DFT results

compound & symmetry & system & theory & remark & surface energy [J/m²] \\
\hline
LaTaN2O(010) surface & Pbcm & 5.6 Å thick film & PBEsol & - & 1.3 \\
Cs4Cl3Br & I4/mmm & (100) surface, 10.5 Å film & revTPSS & doubtful: it includes the strain energy of another functional's geometry & 0.1 \\
Ru4FeAl5(110) surface & P4/mmm & 8.4 Å thick film & PBEsol & - & 2.4 \\
V3B2(101) surface & P4/mbm & 6.6 Å thick film & HSE06 & doubtful: it includes the strain energy of another functional's geometry & 4.2 \\
In3Al2P4Sb(11-20) surface & R3m & 4.1 Å thick film & r2SCAN & - & 0.6 \\
Fe2CoNi2(10-11) surface & R-3m & 8.6 Å thick film & PBEsol & - & 2.8 \\
In3BiTe & P21/m & (010) surface, 4.7 Å film & HSE06 & doubtful: it includes the strain energy of another functional's geometry & 0.2 \\
SrPd2In(10-10) surface & P6_3/mmc & 11.9 Å thick film & PBEsol & - & 1.2 \\
In3GaPAs3(11-20) surface & P3m1 & 4.2 Å thick film & r2SCAN & - & 0.5 \\
Y3AsS2(100) surface & Immm & 3.9 Å thick film & SevenNet-l3i5 (machine-learned potential) & - & 1.0 \\
RbAlS2(110) surface & Ama2 & 13.1 Å thick film & r2SCAN & - & 0.6 \\
CaZnSbH(11-20) surface & R3m & 6.4 Å thick film & SevenNet-l3i5+D3(BJ) (machine-learned potential) & - & 0.6 \\
K2NaNbSe4 & I-42m & (001) surface, 10.9 Å film & PET-MAD-S 1.6 (machine-learned potential) & - & 0.3 \\
NbWB(100) surface & Cmcm & 8.1 Å thick film & HSE06 & doubtful: it includes the strain energy of another functional's geometry & 4.4 \\
Zr2Ti3Ni2(010) surface & C2/m & 9.7 Å thick film & r2SCAN & - & 2.1 \\
Mg2Tl(10-10) surface & P-62m & 7.0 Å thick film & CHGNet 0.3.0 (machine-learned potential) & - & 0.3 \\